First-principles data

cubic CoSi(111)/hexagonal K3Bi(0001) junction / r²SCAN+rVV10 (remark: this method failed a lab check: work of separation) / work of separation (WoS) 1.57 J m-2
rhombohedral GeTe(11-20)/cubic NbFeSb(110) junction / r²SCAN+rVV10 / work of separation (WoS) 2.21 J m-2 / minimum atom–atom distance between film and substrate 2.46 angstrom / interface dipole (ID) 0.532 eV
monoclinic Ba2TiO4(001)/tetragonal BaSe3(100) junction / r²SCAN+rVV10 / work of separation (WoS) 0.783 J m-2 / minimum atom–atom distance between film and substrate 2.58 angstrom / interface dipole (ID) -2.42 eV
hexagonal Tb(10-11)/orthorhombic YSi(001) junction / r²SCAN+rVV10 / work of separation (WoS) 2.02 J m-2 / minimum atom–atom distance between film and substrate 2.80 angstrom / contact potential difference 0.0663 eV
Pnma SrV2O6(100) on I4/mcm SrS2(100) / r²SCAN+rVV10 / work of separation (WoS) 0.531 J m-2 / minimum atom–atom distance between film and substrate 2.53 angstrom / interface dipole (ID) 1.53 eV
trigonal CaI2(0001)/hexagonal BaAgP(0001) junction / r²SCAN+rVV10 / work of separation (WoS) 0.327 J m-2 / minimum atom–atom distance between film and substrate 3.73 angstrom / interface dipole (ID) 1.26 eV
hexagonal Ca5P3O12F(11-20)/tetragonal SnO2(110) junction / r²SCAN+rVV10 / work of separation (WoS) 1.52 J m-2 / minimum atom–atom distance between film and substrate 2.03 angstrom / interface dipole (ID) -2.45 eV
P63/mmc MoSe2(0001) on P-4m2 InGaAs2(112) [zincblende (110)] / r²SCAN+rVV10 / work of separation (WoS) 0.265 J m-2 / minimum atom–atom distance between film and substrate 3.38 angstrom / interface dipole (ID) 0.0279 eV
C2/m Ni3Sn4(100) on I4/mmm SrO2(001) / r²SCAN+rVV10 (remark: this method failed a lab check: work of separation) / work of separation (WoS) 2.03 J m-2
cubic CoAl(110)/tetragonal FePt(001) junction / r²SCAN+rVV10 / work of separation (WoS) 4.49 J m-2 / minimum atom–atom distance between film and substrate 2.27 angstrom / contact potential difference 0.510 eV
cubic ZnTe(110)/orthorhombic BaGeO3(001) junction / r²SCAN+rVV10 / work of separation (WoS) 0.390 J m-2 / minimum atom–atom distance between film and substrate 1.98 angstrom / interface dipole (ID) 1.57 eV
cubic Al(111)/rhombohedral RbNdS2(0001) junction / r²SCAN+rVV10 (remark: this method failed a lab check: work of separation) / work of separation (WoS) 0.223 J m-2
cubic AgBr(100)/cubic PbS(100) junction, lattice match 2 / r²SCAN+rVV10 / work of separation (WoS) 0.456 J m-2 / minimum atom–atom distance between film and substrate 2.65 angstrom / interface dipole (ID) 1.05 eV
Pm-3m FeRh(100) on Fm-3m NaBr(100) / r²SCAN+rVV10 (remark: this method failed a lab check: work of separation) / work of separation (WoS) 0.725 J m-2
monoclinic Nb2Se(100)/cubic Ir(110) junction / r²SCAN+rVV10 / work of separation (WoS) 3.67 J m-2 / minimum atom–atom distance between film and substrate 2.54 angstrom / contact potential difference -1.02 eV
tetragonal CuGaTe2(110)/orthorhombic CsS(011) junction / r²SCAN+rVV10 / work of separation (WoS) 0.353 J m-2 / minimum atom–atom distance between film and substrate 2.48 angstrom / interface dipole (ID) 1.90 eV
orthorhombic CrB4(001)/rhombohedral Sr3V2O8(0001) junction / r²SCAN+rVV10 (remark: this method failed a lab check: work of separation) / work of separation (WoS) 1.10 J m-2
I4/mmm WSi2(001) on P-6m2 WC(10-10) / r²SCAN+rVV10 / work of separation (WoS) 3.60 J m-2 / minimum atom–atom distance between film and substrate 1.83 angstrom / contact potential difference -0.832 eV
Pb(001) on GeO2(101) (rutile structure) / r²SCAN+rVV10 (remark: this method failed a lab check: a work of adhesion's change between two substrates) / interfacial cleavage energy 0.840 J m-2 / effective work of adhesion min(W_sep, 2γ_metal) 0.836 J m-2
P6/mmm YCu5(0001) on Fm-3m Cu(100), fit 2 / r²SCAN+rVV10 / work of separation (WoS) 3.36 J m-2 / minimum atom–atom distance between film and substrate 2.40 angstrom / contact potential difference -0.519 eV
hexagonal Zr2InN(0001)/cubic InTe(111) junction / r²SCAN+rVV10 / work of separation (WoS) 2.62 J m-2 / minimum atom–atom distance between film and substrate 2.79 angstrom / contact potential difference -0.436 eV
rhombohedral Mo3Te4(10-11)/cubic HfN(100) junction / r²SCAN+rVV10 / work of separation (WoS) 1.58 J m-2 / minimum atom–atom distance between film and substrate 2.76 angstrom / contact potential difference 2.91 eV
cubic BaTe(100)/orthorhombic Ta3N5(001) junction / r²SCAN+rVV10 / work of separation (WoS) 1.30 J m-2 / minimum atom–atom distance between film and substrate 2.59 angstrom / interface dipole (ID) 0.0339 eV
cubic TiN(100)/orthorhombic Na3AgO2(110) junction / r²SCAN+rVV10 (remark: this method failed a lab check: work of separation) / work of separation (WoS) 1.18 J m-2
tetragonal YSi2(101)/rhombohedral CaSnF6(01-12) junction / r²SCAN+rVV10 (remark: this method failed a lab check: work of separation) / work of separation (WoS) 1.85 J m-2
tetragonal Co2B(110)/tetragonal MnPt(110) junction / r²SCAN+rVV10 / work of separation (WoS) 3.88 J m-2 / minimum atom–atom distance between film and substrate 2.46 angstrom / contact potential difference 0.259 eV
cubic Li(100)/orthorhombic Ru4Si3(001) junction, lattice match 2 / r²SCAN+rVV10 / work of separation (WoS) 2.54 J m-2 / minimum atom–atom distance between film and substrate 2.45 angstrom / contact potential difference -1.67 eV
trigonal Ta2N(0001)/tetragonal WSi2(110) junction / r²SCAN+rVV10 / work of separation (WoS) 5.33 J m-2 / minimum atom–atom distance between film and substrate 2.50 angstrom / contact potential difference 0.660 eV
Fm-3m Ag(100) on Fm-3m RbH(100) / r²SCAN+rVV10 (remark: this method failed a lab check: work of separation) / work of separation (WoS) 0.531 J m-2
tetragonal ZnCN2(110)/cubic Ge(110) junction / r²SCAN+rVV10 / work of separation (WoS) 0.755 J m-2 / minimum atom–atom distance between film and substrate 2.00 angstrom / interface dipole (ID) 0.316 eV
F-43m InSb(110) on Fd-3m Si(110) / r²SCAN+rVV10 / work of separation (WoS) 1.65 J m-2 / minimum atom–atom distance between film and substrate 2.53 angstrom / interface dipole (ID) -0.720 eV
Pnma Ni2Si(100) on P4/nmm BaHBr(001) / r²SCAN+rVV10 (remark: this method failed a lab check: work of separation) / work of separation (WoS) 0.716 J m-2